1. hydroxylated α-cristobalite SiO2(101) (single silanols, 4.9 OH/nm²), N atom (in a molecule with no bond to the surface; bonded to 2 C and Hf; one of 4 alike) of intact adsorbed Hf(NEtMe)4, adsorbed at an areal density of 0.61/nm²: HSE06 ΔSCF on r2SCAN+rVV10 geometries (remark: not checked against measurements; at best metastable, as a reacted form is lower) nitrogen 1s core-level shift (CLS) from the N site with 2 C and one Hf as nearest neighbours in an isolated Hf(NEtMe)4 molecule 0.18 eV
2. corundum (alumina), Ta at the Al position, charge -3, spin 1/2, about C1 symmetry, nucleus: O with 3 Al at 1.80 to 2.10 Å and 1 Ta at 2.15 Å, 2.15 Å from the atom with the most spin: hybrid DFT (HSE06) (remark: this charge is never the stable one) N_p↑ − N_p↓ in the atom's PAW sphere 0.024 electrons